Simulation summary

Crystal & Space group & System & Method & Remark & Result \\
\hline
CoHfGe₂ (100) surface & P4/nmm & 11.3 Å film & r²SCAN+rVV10 & - & density of states N(E) averaged over approximately EF ± 0.2 eV 0.476 states/eV per atom \\
Sn₅SSe₄ (100) surface & I4/mmm & 8.4 Å film & HISS & - & calculated lowest direct bandgap 1.478 eV \\
V₂W₂S₅Te₃ & P3m1 & Nb incorporated on the W sublattice (Nb(W)) (next to 6 Te), 1 in 6 & r²SCAN+D3(BJ) & - & density of states N(E) averaged over approximately EF ± 0.4 eV 0.364 states/eV per atom; spin polarization near EF -5.57 %; net spin magnetic moment per cell 5.879 μ_B; maximum spin magnetic moment on a single atom 1.104 μ_B \\
Rh₃Cr & Pm3̄m & - & PBEsol+DMFT & - & largest lasting magnetic moment of any d shell in the paramagnetic regime 1.967 μ_B; largest instantaneous d-electron local moment 2.819 μ_B \\
AuPd & C2/m & Zn incorporated on the Au sublattice (Zn(Au)), 1 in 18 & DFT-LDA & doubtful: it includes the strain energy of another functional's geometry & ΔE_sub -1.1 eV \\
HfSc₂Ca₃As₆ & C2/m & - & MACE-MPA-0 (machine-learned potential) & - & wavenumber of the lowest-lying optical phonon at the Brillouin zone centre (negative if imaginary) 81.18 cm^-1 \\
ZrSnS4 & - & sheet & r2SCAN meta-GGA & - & electron affinity 6.3 eV \\
Co₆FeP₄ & P6̄m2 & neutral P vacancy defect (Vac(P)) (9-fold site), 33-atom cell, from the pure elements & MACE-MPA-0 (machine-learned potential) & not the ground state & ΔEf 3.5 eV \\
HfPtSe2Te2 & Cm & sheet, 2 layers & r²SCAN+D3(BJ) & - & calculated lowest direct bandgap 0.580 eV \\
Cu₄AuZr & F4̄3m & - & AM05 & - & density of states N(E) averaged over approximately EF ± 0.4 eV 0.444 states/eV per atom \\
Ni₃Pd₂Co₂ & R3m & Rh incorporated on the Co sublattice (Rh(Co)) (next to 6 Co, 3 Ni and 3 Pd), 25% Rh & BEEF-vdW & - & spin polarization near EF -55.38 %; net spin magnetic moment per cell 10.77 μ_B; maximum spin magnetic moment on a single atom 1.859 μ_B \\
MoZr₂B₆ & P6/mmm & neutral B vacancy defect (Vac(B)), 27-atom cell, from the pure elements & LAK & doubtful: it includes the strain energy of another functional's geometry & ΔEf 1.8 eV \\
PtSc₆Se₂ & P6̄2m & - & MS-B86bl & - & density of states N(E) averaged over approximately EF ± 0.2 eV 1.093 states/eV per atom \\
PtNiLa₂O₆ & C2/m & neutral H interstitial (Hᵢ), 30-atom cell, from the pure elements & HSE06 hybrid DFT & not the ground state & ΔEf 1.1 eV \\
MgBaSi (010) surface & Pnma & 7.1 Å film & HISS+SOC & - & electron affinity 2.9 eV \\
HfAl₆SrO₁₂ & C2 & - & HSE06 hybrid DFT & - & calculated maximum bandgap in the neighbourhood of the Fermi energy 5.229 eV; calculated energy of the lowest unoccupied state relative to the highest occupied state 5.229 eV \\
CuYMg₁₁ & C2/m & Li incorporated on the Mg sublattice (Li(Mg)) (next to 1 Cu, 9 Mg and 2 Y), 2.27% Li & r²SCAN+D3(BJ)-ATM & doubtful & density of states N(E) averaged over approximately EF ± 0.4 eV 0.463 states/eV per atom \\
NiPtO₂ (112̄0) surface & R3̄m & 7.1 Å film & HSE06 hybrid DFT & not the ground state & total magnetic moment per atom 0.2 μ_B/atom \\
Hf₃S & I4̄ & - & SevenNet-l3i5 (machine-learned potential) & doubtful & atomic volume 19 Å³ per atom \\
ZnAu₂Ca₂ (100) surface & P4/mbm & 3.7 Å film & DFT (PBEsol) & doubtful & density of states N(E) averaged over approximately EF ± 0.2 eV 0.552 states/eV per atom \\
Cu₄Sc₂YMg & R3̄m & Ag incorporated on the Cu sublattice (Ag(Cu)) (11-fold site), 1 in 16 & HSE06 hybrid DFT & - & density of states N(E) averaged over approximately EF ± 0.4 eV 0.525 states/eV per atom \\
TiGeO₄ (100) surface & I4̄m2 & 7.4 Å film & DFT-LDA & - & electron affinity 4.6 eV \\
Zr₄Sb₂AsP & P3̄m1 & - & DFT (PBEsol) & - & formation energy from the elements -1.1 eV per atom \\
Na4CdHgSn2Se8 & P-42m & - & HLE17 & - & effective mass of electrons 0.29 m0 \\
GaPdBa & P2₁3 & - & SevenNet-0 (machine-learned potential) & without LO-TO splitting & highest optical phonon frequency at Γ 176 cm^-1 \\
NiIr₂Ge₄ & - & (001)-oriented slab, about 11 Å thick (on the ordered crystal's own axes), with Pt for the outermost Ir & r2SCAN meta-GGA & - & calculated E_gap 0.0 eV \\
NpCl₃ (0001) surface & P6₃/m & 10.5 Å film & r2SCAN meta-GGA & - & maximum spin magnetic moment on a single atom 3.962 μ_B \\
IrZr₂P & P1̄ & Nb incorporated on the Zr sublattice (Nb(Zr)) (next to 3 Ir and 4 P), 1 in 16 & r2SCAN meta-GGA & - & density of states N(E) averaged over approximately EF ± 0.4 eV 0.611 states/eV per atom \\
RhIrCa₂Ge₄ & Amm2 & - & HSE06 hybrid DFT & - & density of states N(E) averaged over approximately EF ± 0.4 eV 0.339 states/eV per atom \\
LuBiO3 & Pnma & (100) surface, 6.1 Å film & r2SCAN meta-GGA & - & surface formation energy 0.9 J/m2 \\
NdKS₂ & R3̄m & - & PBEsol+SOC & - & maximum spin magnetic moment on a single atom 2.866 μ_B; maximum on-site orbital magnetic moment (absolute value) 2.068 μ_B \\
VRbBr₃ (101̄0) surface & P6₃/mmc & 19.0 Å film & HSEsol & - & calculated E_gap 3.1 eV \\